First-principles data

Task: estimate the r2SCAN meta-GGA result for the dilute limit of Ga doping in Mn2CoGe (manganese cobalt germanide) in #44 (remark: it replaces Ge).
Answer: heat of solution at saturation -0.23 eV and change of volume 0.1 Å³ per solute atom

Task: estimate the r2SCAN meta-GGA result for the (001) surface of Bi3NbO7 in C2221 (ending in O over O and BiNb, from the bulk band edges).
Answer: ionization potential 5.86 eV

Q: What does HSE06 hybrid DFT give for Al on the Ge site in ordered BeGeAs0.5P1.5 in #5?
A: The transition level above valence band (0/-1) is 0.04 eV and the transition level below conduction band (0/-1) is 1.45 eV.

Q: What does r2SCAN meta-GGA give for the dilute limit of S doping in NiAs-type RhTe (remark: it replaces Te)?
A: The heat of solution at saturation is 0.97 eV and the change of volume is -6.9 Å³ per solute atom.

Task: estimate the r2SCAN meta-GGA result for a neutral missing Ni atom in Y3Ni13B2 (yttrium nickel boride) in #191 (site 4h at 1/3 2/3 0.32, Ni-rich).
Answer: unrelaxed formation energy 1.28 eV and change of net moment 0.4 μB

Q: What does RPA+ on r2SCAN's orbitals give for interstitial Cr diffusion in wurtzite AlN (charge state 0) (remark: At the highest saddle the closed shell isn't the lowest electronic state; If the spin changes on the way, to 4 unpaired electrons, the barrier in r2SCAN could be as low as 1.31 eV; If the spin changes on the way, to 4 unpaired electrons, the barrier in HSE06 could be as low as 1.23 eV; If the spin changes on the way, to 2 unpaired electrons, the barrier in r2SCAN in the smaller cell could be as low as 1.58 eV; this method missed its lab check)?
A: The migration barrier (within the (0 0 1) plane) is 2.72 eV.

Q: What does r2SCAN meta-GGA give for B2 ZnMn (111) in #221 (terminated by a half-occupied layer of Mn, with Zn beneath)?
A: The moment within spheres of topmost atoms (Mn) is 4.14 μB.

Task: estimate the r2SCAN meta-GGA result for the (100) surface of Ti-Bi compound Ti3Bi in #223 (terminated by a half-occupied layer of Ti, with Ti2Bi beneath).
Answer: moment within spheres of topmost atoms (Ti) 1.29 μB